* Cu<sub>6</sub>SeTe<sub>5</sub> (space group P3m1), pressure: 1.5 GPa: r2SCAN electronic DOS in a window of about ±0.4 eV centered on the Fermi energy 0.338 states/eV per atom
* Sn<sub>2</sub>GeSiS<sub>8</sub> (space group Pmmm): PBE electronic DOS in a window of about ±0.4 eV centered on the Fermi energy 0.166 states/eV per atom
* ordered Ta<sub>0.5</sub>Nb<sub>0.5</sub>O<sub>2</sub> (space group P-42<sub>1</sub>m): PBE electronic DOS in a window of about ±0.4 eV centered on the Fermi energy 0.458 states/eV per atom
* ZnNi2O4 (space group Imma), -2.25% uniaxial strain along [100]: PBE electronic DOS in a window of about ±0.4 eV centered on the Fermi energy 0.531 states/eV per atom, spin polarization near E<sub>F</sub> 8.38 %, maximum atom-resolved spin moment 0.995 Bohr magnetons, strain energy 1.984 meV/atom, longitudinal stress in uniaxial tension (+) or compression (−) -3.263 GPa
* hP12-WB2 (space group P63/mmc), -2.4% biaxial strain in the (10-10) plane: LDA electronic DOS in a window of about ±0.4 eV centered on the Fermi energy 0.242 states/eV per atom, strain energy 27.16 meV/atom, average in-plane normal stress (+ tensile, − compressive) -21.12 GPa
* magnetite (Fe3O4) (space group Fd-3m): PBE (remark: not the ground state; doubtful) electronic DOS in a window of about ±0.4 eV centered on the Fermi energy 0.968 states/eV per atom, spin polarization near E<sub>F</sub> -31.25 %
* W<sub>3</sub>HfSe<sub>6</sub>Te<sub>2</sub> (space group P-6m2): optB88-vdW electronic DOS in a window of about ±0.4 eV centered on the Fermi energy 0.189 states/eV per atom
* Cu6InAuS4 (space group R-3): r2SCAN (remark: doubtful) electronic DOS in a window of about ±0.4 eV centered on the Fermi energy 0.169 states/eV per atom
* RuCo3Si8 (space group C2/m): rSCAN electronic DOS in a window of about ±0.4 eV centered on the Fermi energy 0.383 states/eV per atom
* Ti3SiSe8 (space group C2/m), -0.8% biaxial strain in the (100) plane: PBEsol electronic DOS in a window of about ±0.4 eV centered on the Fermi energy 0.354 states/eV per atom, strain energy 1.072 meV/atom, average in-plane normal stress (+ tensile, − compressive) -1.027 GPa
* In<sub>4</sub>NPAs<sub>2</sub> (space group Cm), ordered, space group Cm, 46% unlike pairs: AM05 electronic DOS in a window of about ±0.4 eV centered on the Fermi energy 0.095 states/eV per atom
* Mo3ReS8 (space group P-6m2), at 1 GPa: optB88-vdW electronic DOS in a window of about ±0.4 eV centered on the Fermi energy 0.253 states/eV per atom
* Zr<sub>3</sub>WO<sub>8</sub> (space group P1): PBE electronic DOS in a window of about ±0.4 eV centered on the Fermi energy 0.389 states/eV per atom
* Re4SeTe7 (space group P3m1): PBEsol electronic DOS in a window of about ±0.4 eV centered on the Fermi energy 0.822 states/eV per atom
* ordered Si<sub>1.5</sub>Ge<sub>0.5</sub>C (space group Cmc2<sub>1</sub>), pressure: 16 GPa: PBE+rVV10L (remark: doubtful) electronic DOS in a window of about ±0.4 eV centered on the Fermi energy 0.212 states/eV per atom
* WSiC<sub>2</sub> (space group P6<sub>3</sub>mc): rev-vdW-DF2 electronic DOS in a window of about ±0.4 eV centered on the Fermi energy 0.438 states/eV per atom
* RuMo<sub>3</sub>Si<sub>8</sub> (space group Cmmm): PBE electronic DOS in a window of about ±0.4 eV centered on the Fermi energy 0.335 states/eV per atom
* TiW<sub>2</sub>MoS<sub>8</sub> (space group P3m1): PBE electronic DOS in a window of about ±0.4 eV centered on the Fermi energy 0.127 states/eV per atom
* β-brass (CuZn) (space group Pm-3m): SCAN electronic DOS in a window of about ±0.4 eV centered on the Fermi energy 0.242 states/eV per atom
* MgCo<sub>6</sub>Ge<sub>6</sub> (space group P6/mmm), biaxial ε<sub>∥</sub> = +3%, (0001) plane: PBE electronic DOS in a window of about ±0.4 eV centered on the Fermi energy 0.578 states/eV per atom
* Fe<sub>2</sub>W (space group P6<sub>3</sub>/mmc): PBE (remark: doubtful) electronic DOS in a window of about ±0.4 eV centered on the Fermi energy 1.149 states/eV per atom, maximum atom-resolved spin moment 1.026 Bohr magnetons
* thiospinel CoNi2S4 (space group Fd-3m), +1% biaxial strain in the (100) plane: PBE electronic DOS in a window of about ±0.4 eV centered on the Fermi energy 0.570 states/eV per atom, strain energy 1.659 meV/atom, average in-plane normal stress (+ tensile, − compressive) 1.890 GPa
* ordered TiSe<sub>0.5</sub>Te<sub>1.5</sub> (space group P2<sub>1</sub>/m), cell parameters taken from Mo<sub>2</sub>SeTe<sub>3</sub>: optB88-vdW electronic DOS in a window of about ±0.4 eV centered on the Fermi energy 0.539 states/eV per atom
* NbTi3O8 (space group C2/m): revTPSS (remark: doubtful) electronic DOS in a window of about ±0.4 eV centered on the Fermi energy 0.336 states/eV per atom, spin polarization near E<sub>F</sub> 39.19 %
* C<sub>5</sub>Si<sub>7</sub> (space group Cm): PBE electronic DOS in a window of about ±0.4 eV centered on the Fermi energy 0.170 states/eV per atom
* ZrTi7Si8 (space group Pmmm), +2% uniaxial strain along [100]: r2SCAN electronic DOS in a window of about ±0.4 eV centered on the Fermi energy 0.524 states/eV per atom
* Sc<sub>3</sub>TiAl<sub>2</sub>O<sub>9</sub> (space group P4/mmm): vdW-DF-C09 (remark: doubtful) electronic DOS in a window of about ±0.4 eV centered on the Fermi energy 0.223 states/eV per atom
* HfMoCN (space group P-6): PBEsol electronic DOS in a window of about ±0.4 eV centered on the Fermi energy 0.314 states/eV per atom
* CsErSe4 (space group #125), +1.6% strain along [001], no Poisson relaxation: PBEsol (remark: not the ground state) electronic DOS in a window of about ±0.4 eV centered on the Fermi energy 0.887 states/eV per atom, spin polarization near E<sub>F</sub> -80.26 %, maximum atom-resolved spin moment 2.632 Bohr magnetons, strain energy 1.467 meV/atom, longitudinal stress in uniaxial tension (+) or compression (−) 0.947 GPa
* Ti<sub>3</sub>Nb<sub>3</sub>Al<sub>2</sub>C<sub>4</sub> (space group P-3m1): PBE+SOC electronic DOS in a window of about ±0.4 eV centered on the Fermi energy 0.322 states/eV per atom
* W<sub>3</sub>SnS<sub>5</sub>Se<sub>3</sub> (space group P3m1), -4.5% strain along [11-20], no Poisson relaxation: PBE+D3(BJ) electronic DOS in a window of about ±0.4 eV centered on the Fermi energy 0.175 states/eV per atom, strain energy 23.04 meV/atom, longitudinal stress in uniaxial tension (+) or compression (−) -8.742 GPa
* Nb<sub>2</sub>CN (space group Amm2): PBE electronic DOS in a window of about ±0.4 eV centered on the Fermi energy 0.417 states/eV per atom